Calculated properties

NiCuAl₂ [R3m], (112̄0) facet, 8.2 Å slab
functional: r2SCAN meta-GGA
mean distance to the nearest neighbour: 2.403 Å
distance between the film's outermost nuclei: 7.009 Å
shortest distance between two atoms: 2.289 Å

Mg₂La₃In [P4/mmm], (110) facet, 8.3 Å slab
functional: r2SCAN+rVV10
density of states within about 0.2 eV of the Fermi level: 1.143 states/eV per atom

Sr₃LaFe₄O₁₂ [Im3̄m], neutral O vacancy defect, supercell of 40 atoms
functional: HSEsol
remark: doubtful
net spin moment of the cell: 36 μB

D022 TaAl₃, Ti on the Al site (site 1 of 2), 1 of 27 replaced
functional: SCAN
density of states within about 0.4 eV of the Fermi level: 0.226 states/eV per atom

Mn₄CoTe₆ [R3̄]
functional: DFT (PBEsol)
formation energy: -0.08 eV per atom

Ir₄Co, (0001)-oriented film, approximately 11 Å thick, {111} in cubic notation, with rhodium replacing the outermost iridium
functional: LDA+SOC
net magnetic moment: 0.32 μB per atom

Mg₂Y [I4₁/amd], Ta on the Y site, 1 of 8 replaced
functional: r2SCAN+SOC
remark: doubtful: it includes the strain energy of another functional's geometry
substitution energy: 1.92 eV

CoTeS₂ [R3̄m], P on the S site, doped with 25% phosphorus
functional: r2SCAN meta-GGA
density of states within about 0.4 eV of the Fermi level: 0.523 states/eV per atom

α-Ti [P6₃/mmc], Cu substitutional, 1 of 36 replaced
functional: DFT (PBEsol)
substitution energy: 0.10 eV

Au5In2Sb2 [P-3m1]
functional: r2SCAN+rVV10
remark: doubtful: it includes the strain energy of another functional's geometry
formation energy: -0.06 eV per atom

MgY₂Ag [P4/mmm], (110) facet, 5.2 Å slab
functional: r2SCAN meta-GGA
work function: 3.58 eV

Ba₂LaRh [P4/nmm], (101) facet, 8.0 Å slab
functional: PET-MAD-S 1.6 (machine-learned potential)
surface energy: 0.52 J/m²

delta-Pd₂Al₃ [P3̄m1], Pb on the Pd site, doped with 5.56% lead
functional: r2SCAN meta-GGA
lattice constant a: 4.259 Å
lattice constant c: 5.175 Å
mean distance from the doped site to its 11 nearest neighbours: 2.900 Å
change in volume per atom: 2.263 %

TaMnTe2 [P21/c]
functional: r2SCAN+D3(BJ)
computed band gap: 0.00 eV

SnTiNb₂S₈ [C2], Li on the Sn site, 1 of 4 replaced
functional: PET-OMAD-S (machine-learned potential)
remark: doubtful: it includes the strain energy of another functional's geometry
substitution energy: -1.07 eV

Zn₄Ag₃ [I4/mmm]
functional: r2SCAN meta-GGA
volume: 15.3 Å³ per atom

YLuO₃ [R3̄], (0001) facet, 5.0 Å slab
functional: HISS
computed band gap: 3.65 eV

Hf₂Ta₃Mo₃C₈ [P1], neutral Mo-on-Ta antisite defect (site 2 of 3), supercell of 32 atoms
functional: HSE06 hybrid DFT
remark: doubtful: the cells may differ in a second way, such as a distortion that only some of them made, so their differences needn't come from the stated change
density of states within about 0.4 eV of the Fermi level: 0.213 states/eV per atom

ScIrGa₂ [P2₁/m], (001) facet, 9.6 Å slab
functional: r2SCAN meta-GGA
work function: 3.42 eV

Ni2SnTe2 [P63/mmc], sheet, 2 layers
functional: DFT-LDA
density of states within about 0.2 eV of the Fermi level: 0.625 states/eV per atom

MoGeSi [P4/nmm], (101) facet, 12.4 Å slab
functional: DFT (PBEsol)
work function: 4.91 eV

ZnIn₂Se₄ [P3m1]
functional: mTASK
mean electron effective mass: 0.15 electron masses

MgCrGaS4 [Imma], neutral Ga-on-Cr antisite, 28-atom cell
functional: DFT (PBEsol)
net spin moment of the cell: 9 μB
largest spin moment on one atom: 2.718 μB

SrSiO₃ [Pna2₁], Ge on the Si site, 1 of 8 replaced
functional: DFT (PBEsol)
substitution energy: 3.59 eV

MgZr₃N [Pmmm], As on the N site, 1 of 6 replaced
functional: r2SCAN meta-GGA
substitution energy: 3.65 eV

In₅GaP₆ [C2], (100) facet, 18.5 Å slab
functional: MS0
remark: doubtful: it includes the strain energy of another functional's geometry
surface energy: 0.71 J/m²

NbCo5Al4 [P4/mmm]
functional: DFT (PBEsol)
density of states within about 0.4 eV of the Fermi level: 0.505 states/eV per atom

LaCoPdP₂ [P4/nmm], (110) facet, 8.2 Å slab
functional: HSE12
work function: 4.12 eV

Pt2CuAl [P4/mmm], neutral Pt-on-Al antisite, 32-atom cell, from the pure elements
functional: MACE-MPA-0 (machine-learned potential)
formation energy: 2.56 eV

Nb₄BSi [P4/mcc]
functional: HSE06 hybrid DFT
density of states within about 0.4 eV of the Fermi level: 0.356 states/eV per atom

ZrGeSiN4 [I212121], Al substituting for Ge, 1 in 4
functional: vdW-DF2
net spin moment of the cell: 0.999 μB
largest spin moment on one atom: 0.137 μB

Ni₂Ge [P6₃/mmc], Mo on the Ge site, doped with 8.33% molybdenum
functional: HSE06 hybrid DFT
density of states within about 0.4 eV of the Fermi level: 0.381 states/eV per atom